First-principles data

Compound  Space group  Case  Functional  Calculated direct band gap [eV]  measured
antifluorite Mg₂Sn (111)  Fm-3m  11.7 Å thick film  PBE  0.995  bulk Mg2Sn (Fm-3m): smallest direct gap = 1.2 eV